ordered Mg₀.₂Cd₀.₈Se in R3m, rhombohedral, -1.2% biaxial strain in the (0001) plane by DFT (r2SCAN) (remark: without LO-TO splitting) -> highest optical phonon frequency at Γ 305 cm^-1
ordered K₀.₅Rb₀.₅AlTe₂ in P2/m, monoclinic by DFT (PBEsol) (remark: without LO-TO splitting) -> highest optical phonon frequency at Γ 362 cm^-1
NaAlS₂ in C2, monoclinic by DFT (PBEsol) -> formation energy -1.17 eV per atom
Ca₃Ag₂Ge in P4/mmm, tetragonal by DFT (r2SCAN) -> ρ_0λ along c 30.02 10⁻¹⁶ Ω m²
ordered Mg₀.₂Zn₀.₈Se₀.₄Te₀.₆ in R3m, rhombohedral by DFT (r2SCAN) -> volume 27.0 Å³/atom
Pb₂TeI₂ in R3̄m, rhombohedral by r2SCAN+rVV10 -> reciprocal of the direction-averaged inverse hole effective mass 0.425 m₀
BaSrFe2O6 in Fm-3m by HSE12s -> mean density of states in a window of roughly ±0.2 eV centred on E_F 0.093 states/eV per atom, spin polarisation in the vicinity of the Fermi level 100 %, largest local magnetic moment (spin contribution) 3.933 Bohr magnetons
MgYScPt₂ in I4̄m2, tetragonal, +1% biaxial strain in the (001) plane by DFT (PBEsol) -> volume 20.5 Å³/atom
ordered GaTe₀.₂₅S₀.₇₅ in P3m1, trigonal, -0.75% biaxial strain in the (0001) plane by rVV10 -> lowest Γ-point phonon frequency excluding acoustic modes (imaginary reported as negative) 19.95 cm^-1
tin(II) selenide in P3m1, trigonal, on the lattice of GeSe by rVV10 (remark: doubtful: it relaxed to a cell whose proportions differ from the given one's by over 8%; without LO-TO splitting) -> highest optical phonon frequency at Γ 172 cm^-1
Ti₂AlSi in P4/mmm, tetragonal by hybrid DFT (HSE06) -> formation energy -0.55 eV per atom
Mg2Nb2S7 in C2/m by DFT (PBEsol) (remark: without LO-TO splitting) -> highest optical phonon frequency at Γ 445 cm^-1
Ba₃Sr₂N₂S₂ in Cm, monoclinic by hybrid DFT (HSE06) (remark: doubtful) -> reciprocal of the direction-averaged inverse hole effective mass 2.574 m₀
InAl₂P₂Bi in I4̄m2, tetragonal by hybrid DFT (HSE06) -> calculated E_g 1.10 eV
CsCl-type cobalt monosilicide in Pm3̄m, cubic, +6.75% shear strain between [001] and [110] by DFT (PBEsol) -> calculated E_g 0.00 eV
CuAgBr₂Cl₂ in C2, monoclinic by DFT-LDA (remark: not the ground state; doubtful) -> volume 21.8 Å³/atom
Zn₃NF₃ in Pm3̄m, cubic by r2SCAN+D3(BJ) -> average electron effective mass 0.29 m₀
CdBeSSe in Pmn21, +2.4% biaxial strain in the (001) plane by SevenNet-0 (machine-learned potential) -> strain energy 8.071 meV per atom, mean biaxial stress (tension positive) 2.466 GPa
Ba₃Hf₂TiP₆ in C2/m, monoclinic by hybrid DFT (HSE06) -> calculated E_g 0.00 eV
rocksalt indium(III) nitride, -1% uniaxial strain along [111] by DFT-LDA -> calculated minimum direct energy gap 0.978 eV [experimental value: unstrained InN (P63mc): band gap 0.69 eV]
LaHfNi₂ in Amm2, orthorhombic by DFT (PBEsol) -> formation energy -0.27 eV per atom
ordered BaSn₀.₅Ge₀.₅O₃ in P2₁, monoclinic by DFT (PBEsol) -> volume 17.4 Å³/atom
ordered In₀.₂₅Ga₀.₇₅Te₀.₇₅Se₀.₂₅ in P3m1, trigonal, +0.75% biaxial strain in the (0001) plane by rVV10 -> lowest Γ-point phonon frequency excluding acoustic modes (imaginary reported as negative) 16.59 cm^-1
Lu₃GaAlN₅ in I4mm, tetragonal by DFT (PBEsol) (remark: without LO-TO splitting) -> highest optical phonon frequency at Γ 725 cm^-1
NaIn₃P₂Te₂ in P4̄m2, tetragonal, -1% biaxial strain in the (001) plane by HISS -> lowest Γ-point phonon frequency excluding acoustic modes (imaginary reported as negative) 28.07 cm^-1
SrY₂Se₄ in Fd3̄m, cubic by DFT (r2SCAN) (remark: doubtful) -> reciprocal of the direction-averaged inverse hole effective mass 1.013 m₀
Ti₄Al₃ in P6/mmm, hexagonal, +1.5% shear strain between [1-100] and [0001] by EAM (force field) (remark: doubtful: it relaxed to a cell whose proportions differ from the given one's by over 8%) -> lowest Γ-point phonon frequency excluding acoustic modes (imaginary reported as negative) 140.9 cm^-1
ordered Co₄Si₀.₅Ge₀.₅ in P4/m, tetragonal by DFT (PBEsol) -> magnetization M 0.89 Bohr magnetons per atom
Rb₃InP₂ in Ibam, orthorhombic by DFT (r2SCAN) (remark: without LO-TO splitting) -> highest optical phonon frequency at Γ 266 cm^-1
HfSeH₂ in R3m, rhombohedral, -1.5% biaxial strain in the (0001) plane by GW (G0W0@HSE06) -> calculated minimum direct energy gap 1.651 eV
AgCuTl₂S₄ in I4̄2m, tetragonal by DFT (PBEsol) -> calculated density 6.317 g/cm3, average nearest-neighbor distance ⟨d_NN⟩ 2.369 Å, unit-cell parameter a 5.770 Å, unit cell dimension c 11.19 Å, mean distance between the thallium site and the 4 closest atoms 2.580 Å
SrPbTeO₆ in P312, trigonal by optB86b-vdW -> volume 15.4 Å³/atom